* orthorhombic La₃Pd₃Zn [Cmcm]: r²SCAN absorption of a small sphere in water (400 to 700 nm) 23 μm²/μm³, absorption of a small sphere in water (700 to 1350 nm) 4.9 μm²/μm³
* tetragonal TiTaPd₄ [P4/mmm]: r²SCAN absorption of a small sphere in water (400 to 700 nm) 7.0 μm²/μm³, absorption of a small sphere in water (700 to 1350 nm) 5.5 μm²/μm³
* La2NiB10 [Pbam]: r²SCAN absorption of a small sphere in water (400 to 700 nm) 17 μm²/μm³, absorption of a small sphere in water (700 to 1350 nm) 8.0 μm²/μm³
* cubic MgNbRuIr [F-43m]: r²SCAN absorption of a small sphere in water (400 to 700 nm) 6.8 μm²/μm³, absorption of a small sphere in water (700 to 1350 nm) 2.7 μm²/μm³